Simulation summary

Si(100)-(2×1):H with one H per dimer atom, etch step (*Si)2(*SiH)Si• + C2F6(g) → (*Si)2(*SiH)SiF + CF3(CF2)(g) (the dangling bond taking F from C2F6), 1.18 nm² supercell; rev-vdW-DF2//r²SCAN+rVV10 (remark: r2SCAN+rVV10 missed its lab check on barriers; semilocal DFT tends to lower or remove radicals' barriers); E_act (adsorbed reactants → TS): 0.92 eV; TS energy relative to isolated reactants: 0.69 eV; energy barrier for the back reaction from the adsorbed product complex: 1.33 eV; overall activation barrier including desorption (largest uphill energy difference from any state to a later one): 0.92 eV
beta-Ga2O3 (C2/m), C on O's site, threefold (two tetrahedral Ga neighbors) O site, charge -1, 1 unpaired electron, no free-carrier scattering, 1e20 defects/cm³, averaged over directions; HSE06 (partly with r²SCAN force constants) + T-matrix and Boltzmann transport (remark: the same calculation in r2SCAN missed its lab check on dopants that give free carriers; leaves out scattering by the defect's spin or reorientation); κL (300 K, defect mass perturbation only): 16.2 W m-1 K-1